Computed values

According to optB88-vdW, ZrMoC2 [R-3m] (-2.4% uniaxial strain along [0001]) has a near-Fermi-level density of states (DOS, window half-width ≈ 0.2 eV) of 0.351 states/eV per atom, an average vF of 4.754 10⁵ m/s, an energy relative to the unstrained structure of 9.001 meV atom⁻¹ and a σ_uniaxial (tensile > 0) of -10.53 GPa.
According to WC, BaS2 [C2/c] has a calculated lowest direct bandgap of 1.302 eV.
At the PBEsol level, V2WNb2C5 [R-3m] (+1% biaxial strain in the (0001) plane) shows a lattice constant a of 3.081 Å, a cell parameter along the c axis of 36.81 Å, a crystallographic density Dx of 8.751 g/cc, a mean nearest-neighbour distance of 2.147 Å, a shortest C–neighbor distance in the first coordination shell of 2.112 Å and a maximum first-shell bond length around carbon of 2.216 Å.
At the CHGNet 0.3.0 (machine-learned potential) level, GaAl3O6 [R3] (+2.4% biaxial strain in the (0001) plane) shows an energy relative to the unstrained structure of 13.48 meV atom⁻¹ and an average in-plane normal stress (+ tensile, − compressive) of 9.751 GPa.